Calculated properties

1. Pd2Ge (palladium germanide) (P31m), Mn atom occupying a Ge lattice site (site 1 of 2), site fraction 1/9: r2SCAN unit-cell edge length a 6.829 Å, unit-cell parameter c 3.355 Å, average nearest-neighbor distance at the 9-coordinate dopant site 2.608 Å, change in average atomic volume 0.172 %
2. CsNaHgTe2 (cesium sodium mercury telluride) (I-4m2), (100) surface plane, 7.1 Å thick film: HSE06 average nearest-neighbour interatomic distance 3.040 Å, z_max − z_min of the slab's atomic positions 5.955 Å, shortest interatomic distance d_min 2.749 Å
3. Ba-Pd-Ag-Zn compound BaPdAgZn (R3m), (11-20) surface plane, 4.5 Å thick film: r²SCAN+D3(BJ)-ATM surface energy 0.9 J m-2
4. Hf5ZrC3N3 (P3m1): HSE06 DOS within ~0.4 eV of E_F 0.183 states/eV per atom